DFT results

Formula & Symmetry & System & Theory & Volume [Å³/atom] \\
\hline
In2Ga2PAs3 & P3m1 & +3.6% uniaxial strain along [0001] & PBEsol & 25.2 \\